Computed values

At the r²SCAN+rVV10 level, the reaction Si-C + NH3 → Si-NH2 + H-C of one molecule with one Si-C bond in amorphous Si-O-C network in which 9% of the atoms are C and none are H (model stoichiometry Si$_{42}$C$_{10}$O$_{64}$) (at one 2.05 Å bond picked for a low transition state, with the attacked Si bonded to 2 O and 2 C, and the leaving C to 4 Si at angles of 100°, 101° and 113° to the bond, before the molecule comes) (remark: the glass is a bond-switching model) shows a QTAIM charge of the attacked Si center of 2.95 e and a QTAIM charge of the leaving C atom of -2.66 e.
According to r²SCAN+rVV10, the reaction Si-O + H2 → Si-H + H-O of one molecule with one Si-O bond in amorphous carbon-doped silicon oxide (SiCOH) with a methyl/Si molar ratio of two thirds (represented by Si$_{27}$C$_{18}$O$_{45}$H$_{54}$) (at one 1.61 Å bond picked as typical, with the attacked Si bonded to 4 O, and the leaving O to 2 Si at an angle of 145° to the bond, at the transition state) (remark: the glass is a bond-switching model) has a QTAIM charge of the attacked Si center of 3.22 e, a QTAIM charge of the leaving O atom of -1.54 e, a QTAIM charge of the molecule's attacking H atom of -0.62 e and a transferred-H Bader charge of 0.57 e.
At the r²SCAN+rVV10 level, the reaction Si-H + H2 → Si-H + H2 of one molecule with one Si-H bond in hydrogenated amorphous silicon nitride (SiN:H) with 20% H (modelled as Si44N62H26) (at one 1.47 Å bond picked for a low product, with the attacked Si bonded to 1 H and 3 N, and the leaving H to 1 Si, at the transition state) (remark: the glass is a bond-switching model; other bonds change too) shows a QTAIM charge of the attacked Si center of 3.01 e, a QTAIM charge of the leaving H atom of -0.36 e, a QTAIM charge of the molecule's attacking H atom of -0.51 e and a transferred-H Bader charge of 0.08 e.
According to r²SCAN+rVV10, the reaction Si-C + HF → Si-F + H-C of one molecule with one Si-C bond in SiOCN glass (H atomic fraction 11%, model stoichiometry Si$_{40}$O$_{40}$N$_{18}$C$_{10}$H$_{14}$) (at one 1.84 Å bond picked for a low transition state, with the attacked Si bonded to 2 O, 1 N and 1 C, and the leaving C to 4 Si at angles of 96°, 103° and 119° to the bond, before the molecule comes) (remark: the glass is a bond-switching model) has a QTAIM charge of the attacked Si center of 3.12 e and a QTAIM charge of the leaving C atom of -2.84 e.
According to r²SCAN+rVV10, the reaction Si-O + H2 → Si-H + H-O of one molecule with one Si-O bond in low-k organosilicate glass (SiCOH) with a 1:3 CH3:Si ratio (Si$_{30}$C$_{10}$O$_{55}$H$_{30}$ supercell) (at one 1.62 Å bond picked for a low transition state, with the attacked Si bonded to 4 O, and the leaving O to 2 Si at an angle of 122° to the bond, with the molecule beside it, before it reacts) (remark: the glass is a bond-switching model) has a QTAIM charge of the attacked Si center of 3.26 e, a QTAIM charge of the leaving O atom of -1.63 e, a QTAIM charge of the molecule's attacking H atom of 0.00 e and a transferred-H Bader charge of 0.00 e.
According to r²SCAN+rVV10, the reaction Si-CH3 + HF → Si-F + CH4 of one molecule with one Si-CH3 bond in hydrogenated amorphous silicon carbonitride (SiCN:H) with 39% H (modelled as Si36N22C28H54) (at one 1.85 Å bond picked for a low product, with the attacked Si bonded to 2 N and 2 C, and the leaving C to 3 H and 1 Si at angles of 108°, 110° and 114° to the bond, before the molecule comes) (remark: the glass is a bond-switching model) has a QTAIM charge of the attacked Si center of 2.96 e and a QTAIM charge of the leaving C atom of -0.75 e.
At the r²SCAN+rVV10 level, the reaction Si-CH3 + H2 → Si-H + CH4 of one molecule with one Si-CH3 bond in methyl-terminated OSG (SiCOH) with Me/Si = 1.0 (Si$_{22}$C$_{22}$O$_{33}$H$_{66}$ cell) (at one 1.84 Å bond picked as typical, with the attacked Si bonded to 3 O and 1 C, and the leaving C to 3 H and 1 Si at angles of 111°, 111° and 111° to the bond, at the transition state) (remark: the glass is a bond-switching model; other bonds change too) shows a QTAIM charge of the attacked Si center of 3.20 e, a QTAIM charge of the leaving C atom of -0.46 e, a QTAIM charge of the molecule's attacking H atom of -0.51 e and a transferred-H Bader charge of 0.10 e.
At the r²SCAN+rVV10 level, the reaction Si-O + H2O → Si-OH + H-O of one molecule with one Si-O bond in amorphous Si4O5N2 (at one 1.65 Å bond picked for a low transition state, with the attacked Si bonded to 2 O and 2 N, and the leaving O to 2 Si at an angle of 91° to the bond, at the transition state) (remark: a learned potential made the glass; the highest of 2 saddles) shows a QTAIM charge of the attacked Si center of 3.18 e, a QTAIM charge of the leaving O atom of -1.55 e, a partial charge (Bader) on the molecule's O of -1.42 e and a transferred-H Bader charge of 0.63 e.